DFT results

Task: estimate the LAK on r2SCAN geometries result for a Zn atom (bonded to 4 O; 3.44 Å from the defect) at interstitial H (charge -1; as H on metal; nearest metals Zn at 1.7 Å, In at 1.9 Å, Ga at 3.1 Å, Ga at 3.4 Å and Zn at 3.4 Å) in amorphous InGaZnO4 of low density (5.53 g/cm³) (remark: such values missed their lab check; a learned potential made the glass; usually not the lowest form at this charge).
Answer: ⁶⁷Zn C_Q 19.0 MHz